CdHgZn2S4 (space group P3m1, no. 156), +2% isotropic strain within the (0001) plane
functional: PET-MAD-S 1.6 (machine-learned potential)
volume: 23.1 Å³/atom